Simulation summary

Br1 Hf2 Nb1 O6 (Cmcm) / hybrid DFT (HSE06) / computed minimum direct band gap: 1.92 eV
Cs2Cd3SnAs4 (Ibam) / r2SCAN+rVV10 / density: 5.71 g/cm³ / decomposition energy (negative if stable): -16 meV per atom / energy of cohesion: 2.58 eV atom⁻¹
nickel vanadium oxide NiV2O6 (C2/m) / r2SCAN+U / computed bandgap: 2.6 eV
ZnCo4Fe3O8 (Pmm2) / DFT (r2SCAN) / mean atomic volume: 11 A^3/atom
iron chromium sulfide FeCr3S6 (P-1) / DFT (r2SCAN) / computed bandgap: 0.4 eV
chromium thorium rhenium nitride CrTh2ReN6 (Fm-3m) / DFT (r2SCAN) / formation enthalpy: -1.1 eV atom⁻¹
cesium iron titanium oxide CsFeTiO4 (Pmma) / r2SCAN+U / formation enthalpy: -2.4 eV atom⁻¹
beta-LiGaO2 / DFT (PBE) / formation enthalpy: -2.0 eV atom⁻¹
Cl8 I3 Sb1 (P-1) / hybrid DFT (HSE06) / computed minimum direct band gap: 2.21 eV
K3Bi2(PO4)3 (P63/m) / DFT (r2SCAN) / density: 4.60 g/cm³ / decomposition energy (negative if stable): 55 meV per atom / energy of cohesion: 4.77 eV atom⁻¹
B1 Br1 F6 S1 (Pnma) / r2SCAN+D4 / net magnetization: 0.0 μB per atom
francium copper chloride FrCuCl3 (I4/mcm) / r2SCAN+rVV10 / computed bandgap: 0.0 eV
ε-FeO(OH) (Pmn21) / r2SCAN+U / computed bandgap: 2.2 eV
Lu-Mn-Ni compound Lu2Mn3Ni14 (R-3m) / DFT (r2SCAN) / formation enthalpy: -0.2 eV atom⁻¹
orthorhombic perovskite EuHfO3 / DFT (r2SCAN) / density: 9.30 g/cm³ / decomposition energy (negative if stable): -51 meV per atom / energy of cohesion: 7.03 eV atom⁻¹
gadolinium cobalt boride GdCo4B (P6/mmm) / DFT (r2SCAN) / mean atomic volume: 12 A^3/atom
tungsten iron boride WFeB (P-62m) / DFT (PBE) / formation enthalpy: -0.4 eV atom⁻¹
NaCr2O4 (P21/m) / r2SCAN+U / mean atomic volume: 12 A^3/atom
HgSiTe3 (C2/m) / hybrid DFT (HSE06) / computed bandgap: 0.9 eV
As1 Ca1 Ru2 Si1 (I4mm) / r2SCAN+rVV10 / formation enthalpy: -0.8 eV atom⁻¹
potassium antimonide KSb (C222_1) / HSEsol / computed bandgap: 1.0 eV [expt.: KSb (P21/c): band gap 0.9 eV]
Hf-Ni-Cu compound HfNi4Cu (F-43m) / DFT (r2SCAN) / density: 10.82 g/cm³ / decomposition energy (negative if stable): -14 meV per atom / energy of cohesion: 5.16 eV atom⁻¹ / DOS at EF: 0.59 per eV per atom
LuNiGe (Pnma) / DFT (r2SCAN) / modulus of elasticity in shear: 69 GPa / Young's modulus (Y): 176 GPa
As2 In1 O8 Y1 (I-4m2) / r2SCANh / computed bandgap: 4.4 eV
Gd-Pt compound GdPt5 (P6/mmm) / DFT (PBE) / maximum local moment m_max: 6.91 μ_B / spontaneous magnetization: 0.73 T / magnitude of the spin polarisation P at the Fermi energy: 2 % / energetic preference for ferromagnetism over the lowest-lying alternative ordering: 2 meV per magnetic atom
Cs-Ag-Sn compound Cs5AgSn4 (I-4m2) / DFT (PBE) / formation enthalpy: -0.1 eV atom⁻¹
sodium yttrium sulfide NaYS2 (R-3m), compare: mixture / RPBE against the same mixture / ΔE_RPBE vs. competing-phase mixture: -172 meV per atom
calcium aluminum phosphide Ca3Al2P4 (C2/c) / r2SCAN+rVV10 / formation enthalpy: -1.2 eV atom⁻¹
strontium calcium bromide SrCa2Br6 (R-3) / hybrid DFT (HSE06) / computed bandgap: 5.7 eV
fluorite-type HgF2 / hybrid DFT (HSE06) / computed bandgap: 2.9 eV
sodium nickel oxide NaNi3O6 (C2/m) / r2SCAN+U (remark: the magnetic order is undecided) / maximum local moment m_max: 0.93 μ_B / spontaneous magnetization: 0.10 T / energetic preference for ferromagnetism over the lowest-lying alternative ordering: 0.0 meV per magnetic atom
B1 F4 Li1 (P3_1) / hybrid DFT (HSE06) / computed bandgap: 10.3 eV